Computed values

## Ta2C in P-3m1, Sb on C's site
optB86b-vdW on r2SCAN geometries results
remark: not checked against measurements
defect formation energy of dissolved Sb, carbon chemical potential from diamond, Sb from its bulk: 8.65 eV

## zinc blende SiGe, C_{Si}-V_{Ge}, ordered alloy, total magnetic moment 0 μB for q = 0 and 1 μB for q = -1
HISS results
remark: the same atoms are lower as another defect; the spin is unsure; may be a broken-symmetry spin state; other motions may carry the capture; the carrier changes its orbital on the way; such barriers missed their lab check, and real ones can be far lower
Marcus barrier for electron capture in charge state 0: 0.05 eV

## wurtzite beryllium monoxide in P6₃mc, hexagonal, V_{Be} defect, total magnetic moment 3 μB for q = +1 and 2 μB for q = 0
HSE06 results
remark: such energies were too low in their lab check
vertical emission energy for radiative electron capture at charge state +1: 7.39 eV
Franck-Condon photoionization energy for electron release from charge 0: 9.32 eV
vertical photoluminescence energy for hole capture at charge 0: 0.25 eV
Franck-Condon photoionization energy for hole release from charge +1: 2.17 eV

## gaseous SiHClBrI, name: bromochloroiodosilane
binary-encounter-Bethe (BEB) theory on G0W0 levels//ωB97X-D3(BJ) results
remark: not checked against measurements
total electron impact ionisation cross-section at 12 eV: 0.781 Å²
total electron impact ionisation cross-section at 15 eV: 3.36 Å²
total electron impact ionisation cross-section at 20 eV: 7.58 Å²
total electron impact ionisation cross-section at 30 eV: 12.7 Å²
total electron impact ionisation cross-section at 50 eV: 16.0 Å²
total electron impact ionisation cross-section at 70 eV: 16.1 Å²

## (111)-oriented aluminum with 7.3 × 10¹⁴ bromine atoms/cm² added to its bare surface, recoil ejection of AlBr2 from the surface, AlBr₂ with 2 Al-Br bonds to the surface given a translational kick straight out along the normal, its Al starting 1.27 Å under the highest atom, in a 0.83 nm² cell at 0 K
RPBE on r2SCAN geometries results
remark: the same calculation in r2SCAN missed its lab check on differences between elements' cohesive energies
energy to remove a neutral AlBr₂ fragment to infinity without any relaxation: 2.49 eV

## wurtzite AlN in P63mc, Mg on Al's site next to Y on Al's site, charge 0, spin 1/2, about Cs symmetry
r2SCAN on HSE06 geometries results
integrated spin density summed over all Al sites: 0.00 electrons
integrated spin density summed over all Mg sites: 0.00 electrons
integrated spin density summed over all N sites: 0.96 electrons
integrated spin density summed over all Y sites: 0.04 electrons

## F-for-O substitution in amorphous Ga-Zn oxide with 1 Ga to every 5 Zn, Fermi level at the CB minimum, reservoirs ½F₂ and ½O₂
DD-PBE0 results
remark: a learned potential made the glass; not checked against measurements
SD of E_form over sites (charge state +1): 0.36 eV

## amorphous InGaZnO4, Zn atom (bonded to 4 O; 3.81 Å from the defect) at an O vacancy holding one H (charge -1; as H on metal; the missing O was bonded to 2 Ga and 1 Zn; nearest metals Ga at 1.4 Å, Zn at 1.9 Å, Ga at 2.3 Å, Ga at 3.0 Å and Zn at 3.4 Å)
r2SCAN results
remark: such values missed their lab check; a learned potential made the glass; it may ionize in a larger cell; metals trap two of the electrons, and in HSE06 such forms are almost never as stable as charge +1
⁶⁷Zn NQCC (C_Q): 27.5 MHz
electric field gradient asymmetry parameter: 0.17

## hafnium zirconate in Pc, monoclinic, C_{O}-N_{O}, polar orthorhombic phase, Hf and Zr in alternate (001) planes, charge -1, at a 4-fold site of O and a 3-fold site of O, C1 symmetry, atom: the defect's N, with 1 C, 2 Hf, 2 Zr and 1 O as neighbours
r2SCAN results
largest principal self-force constant with all other atoms frozen: 27.0 eV/Å²
middle eigenvalue of the on-site force-constant matrix with all other atoms held fixed: 17.4 eV/Å²
self-force constant along the softest principal axis with the rest of the lattice frozen: 13.5 eV/Å²

## single Nb atom adsorbed on clean TiC(100)
RPBE results
remark: the same calculation in r2SCAN+rVV10 missed its lab check on barriers
Ed (hopping, easiest direction): 0.958 eV

## Si–O bond cleavage in Si(OH)₃-OSi(NH₂)₃ (silicon oxynitride cluster model) by H2O in aqueous solution, 3 additional explicit water molecules, pure water, associative mechanism
r2SCAN-D4/SMD//B3LYP-D4 results
remark: this method missed its lab check; the change with temperature is unreliable
decadic logarithm of the Eyring–Polanyi rate per bond in s⁻¹ at 80 °C in neat water: 2.5
decadic logarithm of the Eyring–Polanyi rate per bond in s⁻¹ at 160 °C in neat water: 2.5

## tetragonal GaAlSb₂ in P-4m2, tetragonal, Sr_{Al} defect, alloy with an ordered atomic arrangement
DD-RSH-CAM results
nearest-neighbour Sr–Sb distance, charge state 0: 3.04 Å
displacement of Sr from the lattice site in charge state 0: 0.96 Å
nearest-neighbour Sr–Sb distance, charge state -1: 3.10 Å
displacement of Sr from the lattice site in charge state -1: 1.00 Å